Computed values

Formula & Space group & Method & Remark & Result \\
\hline
Ag5AuTe4 & C2/m, No. 12 & r2SCAN+rVV10 & - & real dielectric function ε$_1$(633 nm) 8.6; optical dielectric constant (imaginary part, 633 nm) 13 \\
CrPd$_4$Pt & Pmmm & r2SCAN meta-GGA & - & unscreened plasma frequency 3.79 eV; rms electron group velocity at E$_F$ 2.34 ×10⁵ m/s; ρλ 9.63 ×10⁻¹⁶ Ω m²; minimum unscreened plasma frequency 3.21 eV; largest principal value of ω$_p$ 4.50 eV; ρ × λ (best axis) 8.28 ×10⁻¹⁶ Ω m² \\
BaLaCrTiO$_6$ & F$\bar{4}$3m & r2SCAN+U & - & La quadrupolar coupling magnitude 0.077 MHz; highest NQR transition frequency for La 0.016 MHz; V$_{zz}$(Cr) 0.054 ×10²¹ V/m²; EFG asymmetry (Cr) 0.00; Cr quadrupolar coupling magnitude 0.195 MHz; highest NQR transition frequency for Cr 0.098 MHz \\
Zr2MnZn & P4/mmm & r2SCAN meta-GGA & - & imaginary part of the interband dielectric function at 0.5 eV 60; imaginary part of the interband dielectric function at 0.75 eV 38; imaginary part of the interband dielectric function at 1 eV 29; imaginary part of the interband dielectric function at 1.25 eV 25; imaginary part of the interband dielectric function at 1.5 eV 26; imaginary part of the interband dielectric function at 2 eV 16 \\
Fr$_2$Se$_2$O$_5$ & Cm & r2SCAN+rVV10 shifted to the HSE06 gap & - & absorption threshold for vertical transitions at α = 1 μm⁻¹ 5.08 eV; theoretical absorption onset relative to the band gap 0.17 eV; absorption threshold for vertical transitions at α = 10 μm⁻¹ 5.18 eV; α at 589 nm (direct transitions only) 0.00 per μm; ideal solar cell efficiency for a 0.5 μm thick absorber with direct absorption only 0.0 % \\
Ni2HfGe & Cmcm & r2SCAN meta-GGA & metallic, and in good metals electrons carry most of the heat & ratio of bulk to shear moduli (K/G) 2.49; speed of longitudinal sound waves 5.03 km s⁻¹; transverse wave speed c$_T$ 2.57 km s⁻¹; Debye velocity 2.88 km s⁻¹; Debye temperature θ$_D$ 356 K; minimum lattice contribution to the thermal conductivity 0.97 W m⁻¹ K⁻¹ \\
MgTi$_2$FeIr$_2$Al$_2$ & P$\bar{4}$m2 & r2SCAN meta-GGA & - & C11 303 GPa; C12 60.8 GPa; C13 130 GPa; C33 218 GPa; C44 127 GPa; C66 47.7 GPa \\
Bi$_2$NiO$_6$ & P4$_2$/mnm & r2SCAN+U & - & CBM effective mass 0.45 m0 \\